Computed values

When NpO(SO4) [No. 15] is calculated with r2SCAN+U, the net spin moment is 0.00 μB/atom.